{"formula": "β-SiC", "case": "silicon vacancies, +2 charge state, excluding phonon scattering by free carriers", "xc": "HSE06 (partly with r²SCAN force constants) + T-matrix and Boltzmann transport", "remark": "the same calculation in r2SCAN missed its lab check on dopants that give free carriers; the defect's scattering is probably a little low; may not be converged in the phonon mesh; the change in the bonds probably reaches beyond the atoms calculated; rough, as its electronic state depends on the k-points; a lower structure may have been missed; this charge state may not be the stable one", "defect concentration giving ΔκL/κL,0 = −10% at 300 K [cm⁻³]": 2.6e+18, "defect concentration giving ΔκL/κL,0 = −50% at 300 K [cm⁻³]": 3.6e+19}